{"compound": "TbCo2B2", "space_group": "I4/mmm", "system": "(103) surface, ending in Co over TbB2", "method": "DFT (r2SCAN)", "outward displacement of the outermost Co atoms relative to the slab centre [Å]": -0.17}
{"compound": "Ti2GaN", "space_group": "P63/mmc", "system": "neutral N vacancy, N-rich", "method": "DFT (r2SCAN)", "defect formation energy (no ionic relaxation) [eV]": 5.11}